Relaxed structures from a DFT study of these cases:
- a regular As-As bond with added O near the interface of Al2O3 on As-terminated GaAs(001)
- a regular As-As bond near the interface of Al2O3 on As-terminated GaAs(001)

They can include metastable forms and reference structures, such as a clean host or a free molecule. Learned potentials proposed many of the starting structures, and made any amorphous part.

A periodic cell (Al56As56Ga48H4O79, charge -1, net moment 1 μB), relaxed in r2SCAN:
243
Lattice="11.3358 0 0 0 11.3358 0 -0.0883 -0.3394 31.3893" pbc="T T T"
As 9.649 3.453 0.039
As 3.667 3.543 0.235
As 1.177 6.552 0.269
As 7.53 7.263 0.302
As 0.901 0.379 0.364
H 0.106 5.489 0.463
As 10.334 10.005 0.535
As 4.864 10.121 0.727
As 6.572 0.563 0.92
Ga 8.587 5.248 1.396
Ga 11.188 2.484 1.607
Ga 5.391 2.66 1.747
Ga 2.728 5.255 1.693
Ga 0.055 8.051 1.82
Ga 5.911 8.147 1.876
Ga 2.772 10.991 1.885
Ga 8.596 10.914 2.076
As 7.096 3.934 3.02
As 9.861 6.646 3.127
As 4.263 6.707 3.069
As 1.342 3.818 3.152
As 4.145 1.136 3.291
As 9.964 1.132 3.298
As 1.465 9.459 3.268
As 7.168 9.504 3.451
Ga 5.678 5.291 4.519
Ga 8.441 2.531 4.597
Ga 11.299 5.257 4.57
Ga 2.896 8.037 4.639
Ga 2.733 2.514 4.695
Ga 8.573 8.009 4.728
Ga 0.026 10.944 4.653
Ga 5.635 11 4.676
As 4.257 3.906 6.022
As 1.43 6.635 6.024
As 1.403 1.024 6.105
As 7.087 1.069 6.051
As 9.892 3.88 6.055
As 7.066 6.639 6.07
As 4.259 9.511 6.067
As 9.971 9.503 6.076
Ga 11.299 2.438 7.498
Ga 5.653 2.471 7.458
Ga 2.847 5.27 7.494
Ga 8.492 5.257 7.507
Ga 0.056 8.077 7.466
Ga 5.688 8.096 7.496
Ga 2.846 10.935 7.493
Ga 8.516 10.939 7.462
As 4.278 1.024 8.888
As 9.909 1.003 8.926
As 1.425 3.836 8.91
As 7.075 3.836 8.91
As 4.267 6.68 8.926
As 9.946 6.682 8.882
As 1.444 9.496 8.894
As 7.122 9.514 8.906
Ga 2.851 2.408 10.335
Ga 8.468 2.413 10.344
Ga 0.005 5.266 10.328
Ga 2.862 8.117 10.34
Ga 8.556 8.085 10.333
Ga 0.016 10.889 10.319
Ga 5.707 10.954 10.321
Ga 5.686 5.247 10.353
As 1.452 0.941 11.726
As 9.882 3.854 11.723
As 1.436 6.693 11.735
As 7.139 6.661 11.746
As 4.295 9.544 11.735
As 7.103 0.99 11.808
As 4.29 3.801 11.767
As 9.968 9.478 11.785
Ga -0.037 2.365 13.037
Ga 2.87 5.275 13.121
Ga 5.74 8.127 13.115
Ga 8.493 5.232 13.249
Ga 0.059 8.07 13.243
Ga 2.902 10.925 13.224
Ga 8.556 10.893 13.215
Ga 5.668 2.377 13.272
As 1.375 3.796 14.356
As 4.346 6.705 14.491
As 9.982 1.002 14.575
As 7.104 9.492 14.622
As 4.239 0.987 14.742
As 7.075 3.808 14.699
As 9.968 6.638 14.662
As 1.547 9.452 14.669
Ga 11.285 4.973 15.94
Ga 2.753 2.599 15.958
Ga 0.295 11.101 15.993
Ga 8.577 2.381 16.086
Ga 5.577 5.271 16.055
Ga 8.486 8.03 16.065
Ga 3.076 8.074 16.088
Ga 5.682 10.834 16.161
As 1.988 5.989 17.025
As 9.924 9.748 17.097
As 3.767 4.293 17.432
As 7.103 0.965 17.547
As 10.196 3.488 17.514
As 7.142 6.568 17.537
As 1.53 1.221 17.605
H 6.045 2.059 17.662
As 4.698 9.025 17.67
O 3.254 0.632 17.849
H 1.53 6.212 18.451
Al 8.769 5.141 18.585
Al 3.841 10.833 18.998
Al 9.892 9.927 19.479
O 9.785 6.098 19.657
Al 6.332 7.554 19.704
O 10.829 8.417 19.877
O 5.174 0.457 19.992
O 8.234 10.204 20.024
O 2.35 10.491 19.99
O 8.185 4.347 20.157
O 4.969 6.385 20.168
O 2.159 7.628 20.153
Al 7.078 0.189 20.274
O 2.623 2.096 20.342
Al 1.105 9.171 20.323
Al 1.311 0.703 20.421
O 11.206 10.78 20.429
O 5.407 3.387 20.468
O 8.121 1.651 20.592
Al 4.354 1.94 20.579
Al 3.913 7.784 20.576
O 0.142 2.084 20.693
O 0.327 4.722 20.673
O 7.805 7.739 20.665
O 2.787 4.775 20.797
Al 1.529 6.03 20.775
O 5.373 8.798 20.778
Al 7.16 3.152 20.862
Al 9.865 4.789 20.947
Al 9.582 7.441 20.85
Al 1.482 3.377 20.983
Al 4.54 4.92 21.089
Al 9.861 1.716 21.315
Al 7.785 9.251 21.724
O 9.544 8.992 22.037
O 9.599 3.322 22.108
O 9.699 6.113 22.146
O 0.999 9.165 22.103
O 7.128 10.956 22.093
O 1.677 0.651 22.28
O 3.632 7.755 22.324
O 4.362 1.689 22.35
Al 10.851 10.201 22.365
O 10.018 0.463 22.532
O 1.254 6.482 22.497
O 6.915 2.942 22.651
O 4.849 5.031 22.767
Al 5.021 8.815 22.827
O 1.469 3.508 22.904
Al 3.319 0.361 22.968
Al 2.026 8.04 22.967
O 4.075 10.225 23.048
O 6.782 8.551 23.103
Al 5.475 2.349 23.533
Al 8.492 3.094 23.46
Al 1.321 1.857 23.571
Al 7.519 0.18 23.727
Al 1.309 5.148 23.661
Al 9.532 5.968 23.861
O 11.155 10.381 24.164
O 8.553 1.576 24.27
O 5.991 0.828 24.397
O 8.499 4.553 24.39
O 8.788 7.42 24.442
Al 10.006 0.462 24.549
O 2.725 1.153 24.463
Al 4.629 5.168 24.493
O -0.068 1.851 24.606
O 11.09 5.398 24.609
O 2.726 5.671 24.577
O 2.046 8.621 24.642
O 8.647 10.438 24.584
Al 6.739 7.7 24.711
O 4.964 8.202 24.666
O 4.923 3.377 24.806
O 6.316 5.982 25.05
Al 9.114 8.906 25.326
Al 0.764 9.634 25.395
Al 3.626 8.882 25.571
Al 7.516 4.957 25.848
Al 5.54 0.241 26.016
O 4.125 10.524 25.997
Al 2.78 0.589 26.162
O 7.548 8.527 26.225
Al 2.72 6.019 26.349
O 10.724 8.793 26.269
Al -0.026 2.034 26.388
O 4.148 5.039 26.431
Al 10.816 5.139 26.405
O 10.244 0.597 26.507
O 1.638 10.627 26.459
Al 4.732 3.39 26.608
O 9.025 5.668 26.633
O 4.453 1.509 26.772
O 1.718 2.023 26.766
O 6.929 -0.032 26.937
O 6.553 3.827 26.896
O 1.104 5.641 26.947
O 3.202 7.694 26.86
O 10.607 3.517 26.979
Al 7.694 8.422 27.95
Al 11.108 8.718 28.066
Al 10.322 0.36 28.262
O 3.761 3.161 28.374
Al 8.854 5.689 28.413
Al 1.756 2.418 28.519
O 7.424 6.758 28.479
Al 6.933 0.141 28.645
O 1.051 7.658 28.625
O 9.397 8.611 28.585
Al 4.444 1.417 28.694
O 11.227 1.804 28.706
Al 6.803 3.588 28.673
Al 2.972 7.745 28.661
O 0.138 10.358 28.699
O 10.549 5.534 28.784
O 6.24 1.942 28.941
O 8.462 4.051 28.868
Al 1.043 5.777 28.87
O 5.132 -0.212 29.011
O 2.654 0.916 29.004
O 2.915 5.929 28.995
O 8.794 0.04 29.103
Al 10.571 3.577 29.06
O 1.095 3.934 29.141
O 4.845 7.811 29.243
O 7.112 9.541 29.222
O 5.654 4.879 29.337
O 2.942 9.453 29.319
Al 1.743 10.77 29.479
Al 3.901 4.512 29.563
Al 6.101 6.581 29.706
Al 4.744 9.559 29.714
Al 8.816 9.741 29.919
H 6.86 0.402 30.854

A periodic cell (Al56As56Ga48H4O79, charge +1, net moment 1 μB), relaxed in r2SCAN:
243
Lattice="11.3358 0 0 0 11.3358 0 -0.0883 -0.3394 31.3893" pbc="T T T"
As 9.619 3.463 0.049
As 3.623 3.513 0.277
As 1.101 6.519 0.271
As 7.546 7.318 0.32
As 0.869 0.412 0.383
H 0.037 5.467 0.528
As 10.329 10.03 0.567
As 4.851 10.16 0.745
As 6.562 0.592 0.922
Ga 8.575 5.284 1.395
Ga 11.156 2.522 1.626
Ga 2.694 5.271 1.688
Ga 5.374 2.679 1.754
Ga 0.029 8.073 1.807
Ga 5.891 8.185 1.876
Ga 2.749 11.027 1.885
Ga 8.57 10.944 2.081
As 7.061 3.983 2.992
As 4.224 6.746 3.034
As 1.304 3.858 3.149
As 9.83 6.686 3.114
As 1.43 9.492 3.24
As 4.113 1.175 3.279
As 9.925 1.169 3.291
As 7.133 9.546 3.449
Ga 5.634 5.337 4.479
Ga 11.257 5.304 4.545
Ga 8.394 2.584 4.558
Ga 2.853 8.078 4.596
Ga -0.01 10.976 4.619
Ga 5.59 11.048 4.646
Ga 2.698 2.552 4.671
Ga 8.536 8.048 4.705
As 7.031 1.134 6.004
As 9.832 3.939 6.007
As 4.207 3.965 5.98
As 1.376 6.697 5.979
As 7.006 6.693 6.027
As 4.191 9.574 6.008
As 9.922 9.555 6.039
As 1.354 1.066 6.061
Ga 5.601 2.538 7.404
Ga 11.242 2.494 7.412
Ga 2.786 5.335 7.426
Ga 8.43 5.314 7.448
Ga 0 8.133 7.419
Ga 5.614 8.172 7.407
Ga 2.786 10.984 7.447
Ga 8.457 11.006 7.389
As 4.209 1.099 8.823
As 9.845 1.081 8.838
As 1.345 3.907 8.818
As 9.872 6.745 8.823
As 4.188 6.779 8.834
As 7.031 9.595 8.808
As 7.011 3.913 8.858
As 1.375 9.555 8.852
Ga 2.772 2.503 10.225
Ga 11.26 5.311 10.241
Ga 5.61 5.374 10.23
Ga 8.438 8.162 10.207
Ga 5.644 11.037 10.232
Ga 11.264 10.97 10.219
Ga 8.429 2.493 10.256
Ga 2.78 8.163 10.283
As 1.344 1.062 11.604
As 4.187 3.966 11.614
As 4.226 9.62 11.64
As 9.814 9.575 11.636
As 7.052 1.088 11.707
As 9.804 3.939 11.68
As 1.343 6.711 11.668
As 7.054 6.752 11.663
Ga 11.226 2.453 12.982
Ga 5.657 2.626 13.013
Ga 11.172 8.095 13.006
Ga 5.66 8.216 13.023
Ga 2.806 11.046 13.026
Ga 2.766 5.305 13.093
Ga 8.471 10.979 13.13
Ga 8.395 5.335 13.174
As 1.304 9.525 14.288
As 4.198 1.273 14.361
As 1.306 3.799 14.398
As 4.263 6.798 14.417
As 9.873 1.104 14.51
As 6.975 3.935 14.639
As 9.845 6.738 14.6
As 7.008 9.582 14.557
Ga 5.647 -0.084 15.741
Ga 2.711 8.144 15.711
Ga 0.15 11.069 15.775
Ga 2.762 2.538 15.935
Ga 11.163 5.057 15.871
Ga 8.464 2.48 16.029
Ga 5.433 5.348 16.019
Ga 8.396 8.155 16.053
As 3.641 10.19 16.757
As 1.845 6.117 16.949
As 9.974 9.712 17.093
As 1.876 0.597 17.323
As 3.617 4.396 17.412
As 7.025 1.001 17.457
As 10.08 3.595 17.459
As 7.009 6.694 17.571
H 6.006 2.117 17.714
O 4.409 9.621 18.228
H 1.429 6.478 18.358
Al 8.708 5.216 18.611
Al 10.105 9.832 19.475
O 9.767 6.107 19.708
Al 6.434 7.405 19.842
Al 4.38 10.193 19.824
O 10.969 8.315 19.997
O 8.476 10.154 20.059
O 5.42 0.298 20.194
O 8.216 4.328 20.171
O 2.636 10.334 20.233
O 2.768 1.962 20.287
O 2.303 7.476 20.287
Al 7.332 0.087 20.404
O 5.51 3.231 20.44
O 5.212 8.713 20.45
Al 1.266 9.066 20.442
O 0.131 10.644 20.417
Al 1.531 0.557 20.492
O 5.17 6.214 20.493
O 8.285 1.586 20.577
Al 4.484 1.782 20.626
O 0.3 1.946 20.629
O 0.389 4.619 20.63
Al 7.278 3.055 20.838
O 2.875 4.666 20.846
Al 1.58 5.898 20.827
Al 3.993 7.491 20.836
Al 9.918 4.748 20.945
O 7.825 7.735 20.858
Al 1.567 3.255 20.968
Al 9.659 7.407 20.953
Al 4.625 4.664 21.171
Al 10.024 1.65 21.313
Al 7.91 9.158 21.997
O 9.721 3.256 22.087
O 9.78 6.04 22.201
O 9.666 8.9 22.177
O 1.114 9.045 22.214
O 7.296 10.861 22.174
O 1.804 0.604 22.336
O 4.412 1.698 22.39
Al 10.988 10.116 22.449
O 10.192 0.391 22.515
O 1.324 6.346 22.542
O 7.04 2.879 22.612
O 3.767 7.644 22.561
O 1.503 3.425 22.913
O 4.883 4.503 22.886
O 4.201 10.234 22.873
Al 3.443 0.371 23.076
Al 2.073 7.873 23.094
O 6.703 8.487 23.234
Al 4.956 8.791 23.292
Al 8.599 3.046 23.446
Al 5.476 2.604 23.477
Al 1.373 1.788 23.621
Al 1.32 5.034 23.741
Al 7.552 0.203 23.81
Al 9.559 5.92 23.93
O 11.256 10.341 24.238
O 8.672 1.53 24.261
O 6.038 0.916 24.383
O 8.502 4.498 24.386
O 2.77 1.112 24.54
O 8.787 7.384 24.481
Al 10.084 0.401 24.593
Al 4.616 5.042 24.623
O 2.773 5.594 24.614
O 8.699 10.389 24.597
O -0.01 1.802 24.654
O 11.115 5.349 24.683
O 2.07 8.481 24.731
Al 6.734 7.652 24.884
O 4.971 3.303 24.982
O 4.942 8.25 24.978
O 6.295 5.919 25.056
Al 9.137 8.861 25.391
Al 0.8 9.52 25.467
Al 7.514 4.874 25.865
Al 3.502 8.995 25.86
O 4.265 10.592 25.948
Al 5.629 0.358 26.025
Al 2.877 0.543 26.235
O 7.585 8.503 26.3
O 10.744 8.738 26.334
Al 0 1.981 26.444
Al 2.75 6.019 26.412
O 10.325 0.499 26.53
O 4.167 5.026 26.511
Al 10.836 5.118 26.527
O 1.939 10.342 26.462
O 8.998 5.617 26.625
O 1.732 1.878 26.846
Al 4.746 3.373 26.758
O 7.013 0.047 26.944
O 4.479 1.504 26.868
O 10.616 3.462 26.994
O 6.571 3.816 26.988
O 1.157 5.6 26.99
O 3.19 7.665 27.003
Al 7.713 8.386 28.028
Al 11.122 8.663 28.155
Al 10.342 0.297 28.304
O 3.767 3.142 28.446
Al 8.842 5.653 28.406
O 7.42 6.718 28.507
Al 1.753 2.361 28.596
Al 6.957 0.126 28.664
O 11.22 1.759 28.728
O 10.563 5.518 28.664
O 1.059 7.609 28.713
O 9.408 8.583 28.652
O 0.202 10.323 28.693
Al 4.46 1.386 28.778
Al 6.832 3.559 28.763
Al 2.976 7.695 28.795
O 8.501 4.015 28.891
Al 1.06 5.73 28.936
O 5.153 -0.253 28.996
O 6.252 1.918 29.014
O 8.812 -0.003 29.135
O 2.678 0.877 29.084
Al 10.548 3.524 29.079
O 2.926 5.885 29.102
O 1.068 3.887 29.168
O 4.854 7.778 29.313
O 7.107 9.525 29.25
O 5.677 4.842 29.422
O 2.958 9.42 29.395
Al 1.765 10.733 29.572
Al 3.918 4.478 29.658
Al 6.112 6.555 29.763
Al 4.777 9.537 29.752
Al 8.798 9.714 29.991
H 6.851 0.415 30.855

A periodic cell (Al56As56Ga48H4O79, charge -1, net moment 1 μB), relaxed in r2SCAN:
243
Lattice="11.3358 0 0 0 11.3358 0 -0.0883 -0.3394 31.3893" pbc="T T T"
As 9.666 3.407 0.05
As 3.682 3.51 0.251
As 1.144 6.512 0.271
As 7.534 7.202 0.29
As 1.137 0.498 0.407
H 0.089 5.449 0.522
As 10.309 10.031 0.489
As 4.933 10.117 0.726
As 6.623 0.565 0.91
Ga 8.606 5.218 1.383
Ga 11.288 2.451 1.553
Ga 5.444 2.652 1.728
Ga 2.753 5.256 1.676
Ga 0.009 8.118 1.729
Ga 5.955 8.144 1.861
Ga 2.893 11.046 1.873
Ga 8.636 10.883 2.03
As 7.135 3.926 3.004
As 4.293 6.711 3.036
As 1.379 3.819 3.132
As 9.902 6.651 3.083
As 10.008 1.125 3.243
As 1.512 9.473 3.177
As 4.239 1.152 3.304
As 7.206 9.505 3.434
Ga 8.505 2.523 4.544
Ga 0.001 5.274 4.519
Ga 5.715 5.3 4.474
Ga 2.912 8.061 4.568
Ga 0.083 10.943 4.57
Ga 2.787 2.522 4.659
Ga 8.622 8.011 4.681
Ga 5.699 11.006 4.659
As 1.45 1.019 6.045
As 7.152 1.081 6.016
As 4.306 3.919 5.984
As 9.934 3.894 6.001
As 1.471 6.653 5.969
As 7.105 6.651 6.022
As 4.285 9.524 6.006
As 10.025 9.515 6.017
Ga 0.017 2.449 7.407
Ga 5.714 2.488 7.4
Ga 2.89 5.293 7.424
Ga 8.535 5.271 7.442
Ga 0.1 8.092 7.4
Ga 5.721 8.124 7.41
Ga 2.889 10.941 7.437
Ga 8.577 10.953 7.397
As 4.328 1.042 8.822
As 9.975 1.025 8.848
As 1.464 3.852 8.826
As 4.306 6.718 8.845
As 9.989 6.7 8.818
As 1.485 9.501 8.843
As 7.156 9.536 8.824
As 7.131 3.857 8.86
Ga 2.898 2.44 10.234
Ga 0.045 5.268 10.239
Ga 5.735 5.309 10.247
Ga 8.581 8.112 10.231
Ga 0.059 10.909 10.235
Ga 5.764 10.982 10.24
Ga 8.562 2.444 10.26
Ga 2.893 8.11 10.276
As 1.482 0.993 11.627
As 4.316 3.886 11.638
As 4.33 9.562 11.638
As 7.2 1.021 11.705
As 9.944 3.89 11.681
As 1.467 6.66 11.677
As 7.195 6.687 11.668
As 9.973 9.515 11.679
Ga 0.019 2.39 12.986
Ga 5.806 2.538 13.026
Ga 5.791 8.167 12.996
Ga 2.886 5.242 13.098
Ga 0.003 8.037 13.073
Ga 2.922 10.963 13.072
Ga 8.554 5.286 13.194
Ga 8.622 10.937 13.163
As 4.399 1.121 14.39
As 1.442 3.718 14.424
As 4.416 6.717 14.38
As 1.483 9.441 14.423
As 10.069 1.048 14.545
As 7.173 9.473 14.517
As 7.14 3.849 14.628
As 10.006 6.671 14.646
Ga 2.959 8.041 15.782
Ga 5.848 11.077 15.796
Ga 3.058 2.547 15.878
Ga -0.024 4.987 15.931
Ga 0.104 10.798 15.913
Ga 5.615 5.291 15.972
Ga 8.611 2.404 16.061
Ga 8.577 8.127 16.085
As 2.046 6.016 16.955
As 3.993 9.956 16.992
As 2.262 0.378 17.09
As 9.531 10.092 17.114
As 3.838 4.317 17.407
As 7.08 1.018 17.489
As 10.118 3.616 17.53
As 7.037 6.71 17.496
H 5.976 2.107 17.579
H 1.734 6.396 18.371
Al 8.654 5.238 18.622
O 2.549 0.354 18.916
Al 10.008 9.955 19.404
Al 4.095 10.497 19.4
O 9.688 6.143 19.718
Al 6.234 7.563 19.676
O 5.173 9.002 19.93
O 0.258 10.721 20.022
O 5.222 0.502 20.075
O 10.715 8.449 20.054
O 8.384 10.266 20.127
O 8.119 4.38 20.185
O 1.971 7.449 20.205
Al 7.151 0.195 20.317
Al 1.404 0.79 20.345
O 4.853 6.556 20.303
O 2.828 9.668 20.339
O 2.638 2.24 20.448
Al 1.081 9.086 20.393
O 5.369 3.474 20.545
O 8.095 1.692 20.602
Al 4.352 2.002 20.647
O 0.148 2.071 20.605
Al 3.699 8.039 20.556
O 7.65 7.807 20.721
O 0.253 4.708 20.752
Al 7.115 3.183 20.908
O 2.737 4.787 20.941
Al 1.449 5.976 20.939
Al 9.464 7.457 20.929
Al 9.796 4.799 20.978
Al 1.442 3.395 21.087
Al 4.481 5.036 21.186
Al 9.87 1.698 21.265
Al 7.751 9.258 21.823
O 9.597 3.284 22.103
O 7.108 10.937 22.135
O 1.729 0.643 22.233
O 9.603 6.09 22.208
O 9.439 8.887 22.24
O 0.894 9.133 22.194
O 10.102 0.334 22.312
O 4.373 1.712 22.411
O 3.613 7.885 22.352
O 1.218 6.456 22.646
Al 10.742 10.057 22.562
O 6.912 2.938 22.697
O 4.828 5.129 22.855
Al 3.328 0.389 23.012
O 1.369 3.467 22.998
Al 1.975 8.027 23.036
O 4.185 10.311 23.13
O 6.63 8.523 23.152
Al 4.878 8.787 23.22
Al 8.511 3.058 23.471
Al 1.251 1.778 23.608
Al 5.48 2.359 23.596
Al 7.494 0.153 23.772
Al 1.26 5.108 23.803
Al 9.483 5.939 23.937
O 8.607 1.499 24.209
O 11.089 10.361 24.293
O 8.475 4.495 24.434
O 6.011 0.854 24.462
O 2.662 1.099 24.502
O 8.704 7.391 24.508
Al 4.591 5.17 24.581
O 8.606 10.398 24.646
O 11.228 1.751 24.697
O 11.032 5.392 24.707
O 2.692 5.634 24.687
O 2.023 8.616 24.704
Al 9.955 0.406 24.784
O 4.877 3.378 24.848
Al 6.726 7.652 24.8
O 4.888 8.166 24.889
O 6.298 5.952 25.112
Al 9.069 8.861 25.423
Al 0.726 9.584 25.498
Al 3.521 8.908 25.773
Al 7.491 4.908 25.898
Al 5.54 0.257 26.079
O 4.135 10.534 26.059
Al 2.766 0.581 26.225
O 7.492 8.521 26.281
O 10.681 8.752 26.358
Al -0.061 1.991 26.511
O 4.16 5.044 26.503
Al 10.772 5.133 26.529
Al 2.701 5.985 26.474
O 1.684 10.549 26.509
O 10.191 0.537 26.616
Al 4.71 3.38 26.66
O 8.969 5.651 26.673
O 4.439 1.517 26.799
O 1.692 2.002 26.796
O 6.535 3.773 26.926
O 6.947 -0.009 26.972
O 10.543 3.484 27.016
O 1.08 5.608 27.02
O 3.12 7.676 26.976
Al 7.627 8.38 28.004
Al 11.049 8.683 28.194
Al 10.276 0.293 28.394
O 3.712 3.146 28.4
Al 8.799 5.672 28.46
O 7.353 6.714 28.492
Al 1.761 2.406 28.555
O 9.316 8.579 28.641
Al 6.907 0.129 28.689
Al 4.421 1.403 28.736
O 11.197 1.765 28.696
Al 6.779 3.56 28.713
O 1.006 7.63 28.724
O 10.512 5.514 28.754
Al 2.931 7.72 28.779
O 0.141 10.329 28.763
O 8.43 4.03 28.905
O 5.107 -0.225 29.01
O 2.651 0.882 28.958
O 6.209 1.925 28.979
Al 1.007 5.747 28.962
O 2.884 5.888 29.024
Al 10.529 3.537 29.099
O 8.726 -0.046 29.176
O 1.048 3.895 29.175
O 6.98 9.485 29.241
O 5.622 4.834 29.346
O 4.8 7.753 29.301
O 2.952 9.434 29.378
Al 1.764 10.761 29.549
Al 3.878 4.484 29.608
Al 4.798 9.524 29.723
Al 6.056 6.527 29.752
Al 8.669 9.64 30.05
H 6.905 0.419 30.844

A periodic cell (Al56As56Ga48H4O79, charge -2), relaxed in r2SCAN:
243
Lattice="11.3358 0 0 0 11.3358 0 -0.0883 -0.3394 31.3893" pbc="T T T"
As 9.653 3.464 0.039
As 3.662 3.554 0.246
As 1.172 6.563 0.272
As 7.518 7.261 0.314
As 0.898 0.384 0.362
H 0.101 5.5 0.467
As 10.326 10.015 0.536
As 4.857 10.129 0.727
As 6.564 0.573 0.919
Ga 8.58 5.252 1.406
Ga 11.186 2.494 1.613
Ga 2.722 5.266 1.7
Ga 5.381 2.668 1.757
Ga 0.048 8.059 1.826
Ga 5.901 8.155 1.883
Ga 2.763 11.001 1.892
Ga 8.586 10.926 2.075
As 7.086 3.943 3.03
As 4.251 6.72 3.077
As 9.852 6.657 3.136
As 1.335 3.831 3.16
As 4.134 1.146 3.301
As 9.953 1.144 3.298
As 1.451 9.473 3.277
As 7.16 9.515 3.453
Ga 5.666 5.306 4.531
Ga 8.434 2.542 4.606
Ga 11.292 5.269 4.581
Ga 2.884 8.05 4.649
Ga 2.723 2.527 4.71
Ga 8.562 8.024 4.74
Ga 0.01 10.962 4.664
Ga 5.627 11.009 4.686
As 4.244 3.926 6.034
As 1.42 6.65 6.033
As 1.382 1.043 6.119
As 7.078 1.083 6.058
As 9.883 3.892 6.062
As 7.05 6.656 6.081
As 4.247 9.524 6.074
As 9.953 9.525 6.086
Ga 5.644 2.486 7.466
Ga 11.284 2.461 7.529
Ga 2.833 5.291 7.517
Ga 8.48 5.268 7.512
Ga 0.045 8.101 7.473
Ga 5.67 8.112 7.518
Ga 2.828 10.948 7.5
Ga 8.5 10.959 7.487
As 4.257 1.043 8.881
As 7.069 3.846 8.915
As 1.413 3.863 8.936
As 9.93 6.705 8.87
As 1.436 9.508 8.903
As 7.093 9.54 8.926
As 9.89 1.02 8.955
As 4.251 6.702 8.954
Ga -0.012 5.318 10.342
Ga 8.538 8.097 10.332
Ga 0.02 10.907 10.337
Ga 5.656 10.976 10.343
Ga 2.851 2.423 10.354
Ga 8.442 2.43 10.386
Ga 5.68 5.25 10.365
Ga 2.843 8.141 10.384
As 1.446 0.973 11.738
As 9.871 3.904 11.716
As 7.112 6.687 11.744
As 7.023 1.019 11.832
As 4.28 3.825 11.784
As 1.422 6.719 11.779
As 9.959 9.481 11.767
As 4.244 9.592 11.789
Ga 0.029 2.497 13.036
Ga 5.707 8.146 13.125
Ga 2.808 5.23 13.168
Ga 8.488 5.277 13.242
Ga 8.495 10.877 13.15
Ga 0.047 8.114 13.284
Ga 2.853 10.985 13.323
Ga 5.598 2.406 13.364
As 9.946 1.037 14.373
As 1.622 3.579 14.465
As 4.301 6.721 14.498
As 7.159 9.418 14.594
As 7.077 3.857 14.706
As 9.99 6.622 14.681
As 1.46 9.551 14.762
As 4.215 0.987 14.909
Ga 0.134 4.938 15.734
Ga 8.554 2.274 15.947
Ga -0.037 11.136 15.991
Ga 5.561 5.294 16.066
Ga 3.041 8.135 16.084
Ga 8.61 8.078 16.149
Ga 5.82 10.831 16.099
Ga 3.031 2.196 16.894
As 1.979 6.026 17.026
As 9.519 10.065 17.151
As 10.29 3.441 17.276
As 7.15 1.022 17.513
H 6.098 2.154 17.497
As 7.19 6.552 17.542
As 0.727 1.515 17.635
As 3.807 4.444 17.583
As 4.7 9.118 17.59
O 3.874 1.262 18.446
H 1.398 6.222 18.418
Al 8.81 5.086 18.61
Al 3.993 10.92 18.991
Al 9.942 9.888 19.447
O 9.807 6.049 19.669
Al 6.414 7.484 19.783
O 2.383 10.576 19.849
O 10.902 8.384 19.892
O 5.344 0.299 20.14
O 8.249 4.232 20.119
O 2.234 7.636 20.149
O 8.302 10.143 20.131
Al 4.319 1.875 20.198
O 5.048 6.317 20.21
Al 1.181 9.208 20.285
Al 7.121 0.093 20.432
Al 1.296 0.753 20.375
O 2.549 2.152 20.382
O 5.423 3.331 20.358
O 11.247 10.754 20.433
O 8.145 1.579 20.634
Al 3.976 7.699 20.61
O 0.102 2.106 20.737
O 0.338 4.736 20.689
O 7.883 7.684 20.726
Al 7.149 3.069 20.807
O 2.789 4.803 20.813
Al 1.543 6.053 20.766
O 5.415 8.73 20.775
Al 9.665 7.412 20.868
Al 1.476 3.399 21.027
Al 9.883 4.742 20.979
Al 4.552 4.818 21.048
Al 9.854 1.688 21.359
Al 7.896 9.197 21.796
O 9.603 3.304 22.145
O 9.649 8.924 22.1
O 1.11 9.193 22.071
O 4.357 1.683 22.203
O 9.725 6.073 22.159
O 7.198 10.873 22.199
O 1.671 0.624 22.25
Al 10.934 10.189 22.345
O 3.697 7.694 22.358
O 1.265 6.506 22.495
O 10.045 0.423 22.552
O 6.913 2.924 22.605
O 4.855 4.878 22.74
Al 5.064 8.813 22.818
Al 3.358 0.369 22.864
O 1.47 3.515 22.926
Al 2.086 8.047 22.955
O 4.07 10.199 23.005
O 6.815 8.485 23.108
Al 5.41 2.369 23.418
Al 1.35 1.836 23.537
Al 8.459 3.076 23.455
Al 1.316 5.16 23.652
Al 7.523 0.175 23.799
Al 9.54 5.94 23.869
O 11.191 10.349 24.158
O 8.572 1.565 24.279
O 5.971 0.849 24.363
O 2.765 1.136 24.413
O 8.492 4.533 24.389
Al 10.037 0.435 24.517
Al 4.628 5.116 24.46
O 8.801 7.387 24.462
O -0.035 1.821 24.583
O 11.101 5.39 24.618
O 2.75 5.665 24.558
O 2.074 8.598 24.644
O 8.674 10.425 24.623
Al 6.75 7.676 24.723
O 5 8.226 24.682
O 4.923 3.337 24.79
O 6.304 5.956 25.035
Al 9.137 8.88 25.33
Al 0.789 9.608 25.39
Al 3.646 8.878 25.569
Al 7.51 4.936 25.838
Al 5.53 0.257 25.977
O 4.131 10.525 25.981
Al 2.787 0.575 26.112
O 7.569 8.503 26.236
Al 2.739 6.011 26.33
O 10.748 8.769 26.271
Al -0.004 2.024 26.351
O 4.147 5.008 26.424
Al 10.828 5.126 26.41
O 10.273 0.592 26.5
O 1.653 10.614 26.451
Al 4.737 3.364 26.584
O 9.024 5.638 26.63
O 4.449 1.502 26.766
O 1.733 2.003 26.753
O 6.921 -0.022 26.901
O 6.553 3.81 26.89
O 1.125 5.632 26.939
O 3.224 7.681 26.859
O 10.633 3.498 26.975
Al 7.715 8.401 27.957
Al 11.124 8.708 28.063
Al 10.343 0.36 28.249
O 3.758 3.142 28.379
Al 8.86 5.66 28.406
Al 1.775 2.407 28.507
O 7.44 6.741 28.494
Al 6.939 0.127 28.611
O 1.064 7.645 28.621
O 9.416 8.601 28.589
Al 4.447 1.397 28.678
O 11.249 1.792 28.727
Al 6.803 3.572 28.664
Al 2.984 7.733 28.657
O 0.148 10.35 28.697
O 10.561 5.516 28.761
O 6.242 1.925 28.93
O 8.463 4.029 28.866
Al 1.059 5.765 28.857
O 5.141 -0.232 28.994
O 2.664 0.905 29.013
O 2.927 5.921 29.003
O 8.804 0.042 29.075
Al 10.596 3.557 29.055
O 1.113 3.926 29.133
O 4.857 7.804 29.246
O 7.133 9.541 29.208
O 5.659 4.865 29.334
O 2.945 9.441 29.32
Al 1.75 10.764 29.479
Al 3.905 4.497 29.561
Al 6.107 6.567 29.71
Al 4.744 9.552 29.714
Al 8.834 9.753 29.902
H 6.852 0.407 30.852
